Calculated properties

DFT-r2SCAN predicts that a Ga atom (bonded to 5 O; 3.84 Å from the defect) at an O vacancy holding two H (charge 0; as two H on metals; the missing O was bonded to 2 Ga and 1 Zn; nearest metals Zn at 1.8 Å, Ga at 2.0 Å, Ga at 2.2 Å, In at 3.6 Å and Zn at 3.7 Å) in melt-quenched amorphous InGaZnO₄ (quench rate 270 K/ps) (remark: not checked against measurements; a learned potential made the glass; includes a lasting rearrangement of the glass; with the core hole its sign may differ) has a ΔEB(Ga 1s, initial state) with respect to the pristine-film Ga average of 0.29 eV and an initial-state contribution to the Ga 1s binding energy shift, referenced to the same atom with no defect present of 0.36 eV.